DFT results

Compound & System & Functional & Remark & Result \\
\hline
rhombohedral YOF & neutral vacancy on the oxygen sublattice (V_O), neutral & HSE06 & this method missed its lab check & formation energy referenced to half an isolated O2 molecule 6.92 eV \\
La2O3 & neutral O vacancy (on the site with bonds of La 2.37, La 2.37, La 2.37, La 2.45 Å), hexagonal, charge 0 & RPA+ on r2SCAN's orbitals & this method missed its lab check & formation energy referenced to half an isolated O2 molecule 6.91 eV \\
orthorhombic YF3 & neutral vacancy on the fluorine sublattice (V_F) (on the site with bonds of Y 2.29, Y 2.30, Y 2.30 Å), neutral, unpaired electrons: 1 & CCSD(T) embedded in RPA+ & not checked against measurements & formation energy referenced to half an isolated F2 molecule 7.22 eV \\
Ga2O3 & neutral O vacancy (on the site with bonds of Ga 1.83, Ga 1.94, Ga 1.94 Å), β-phase, charge 0 & RPA+ on HSE06's orbitals & this method missed its lab check & formation energy referenced to half an isolated O2 molecule 5.15 eV \\
bixbyite Sc2O3 & neutral vacancy on the oxygen sublattice (V_O), neutral & RPA+ on HSE06's orbitals & this method missed its lab check & formation energy referenced to half an isolated O2 molecule 7.12 eV \\
Cu2O & neutral O vacancy, cuprite, charge 0 & r2SCAN & this method missed its lab check & formation energy referenced to half an isolated O2 molecule 2.25 eV \\
CsCl-type CsCl & neutral vacancy on the chlorine sublattice (V_Cl), neutral, unpaired electrons: 1 & RPA+ on r2SCAN's orbitals & this method missed its lab check & formation energy referenced to half an isolated Cl2 molecule 4.99 eV \\
rock-salt NaI & neutral vacancy on the iodine sublattice (V_I), neutral, unpaired electrons: 1 & CCSD(T) embedded in RPA+ & In sodium's salts so few virtual orbitals probably leave it 0.1 to 0.3 eV too low; this method missed its lab check & formation energy referenced to half an isolated I2 molecule 4.07 eV \\
rock-salt LiBr & neutral vacancy on the bromine sublattice (V_Br), neutral, unpaired electrons: 1 & r2SCAN & this method missed its lab check & formation energy referenced to half an isolated Br2 molecule 4.57 eV \\
zircon-type ZrSiO4 & neutral vacancy on the oxygen sublattice (V_O), neutral & r2SCAN & this method missed its lab check & formation energy referenced to half an isolated O2 molecule 6.08 eV \\
InGaZnO4 & neutral O vacancy (on the site with bonds of Ga 1.87, Zn 1.98, Zn 1.98, Ga 2.15 Å), ordered crystalline, charge 0 & RPA+ on HSE06's orbitals & this method missed its lab check & formation energy referenced to half an isolated O2 molecule 4.56 eV \\
rock-salt SrO & neutral vacancy on the oxygen sublattice (V_O), neutral & r2SCAN & this method missed its lab check & formation energy referenced to half an isolated O2 molecule 6.89 eV \\
KBr & neutral Br vacancy, rock-salt, charge 0, unpaired electrons: 1 & RPA+ on HSE06's orbitals & this method missed its lab check & formation energy referenced to half an isolated Br2 molecule 4.65 eV \\
sodium chloride (NaCl) & Schottky defect (V_cation + V_anion) & r2SCAN & - & formation energy in the dilute limit (unbound, fully charged defects) 2.27 eV \\
fluorite-type ThO2 & oxygen Frenkel disorder (per pair) & HSE06 & not checked against measurements & formation energy in the dilute limit (unbound, fully charged defects) 4.96 eV \\
CsF & neutral F vacancy, rock-salt, charge 0, unpaired electrons: 1 & RPA+ on r2SCAN's orbitals & not checked against measurements & formation energy referenced to half an isolated F2 molecule 6.27 eV \\
bixbyite Y2O3 & neutral vacancy on the oxygen sublattice (V_O), neutral & RPA+ on r2SCAN's orbitals & this method missed its lab check & formation energy referenced to half an isolated O2 molecule 6.99 eV \\